Calculated properties

1T-TiSe2 by rev-vdW-DF2 (remark: the same as without the splitting, since it is a metal in rev-vdW-DF2) → highest Γ-point phonon frequency including LO-TO splitting 295 cm⁻¹
corundum-type Ta2Mg4O9 by PBE+D3 → highest Γ-point phonon frequency including LO-TO splitting 800 cm⁻¹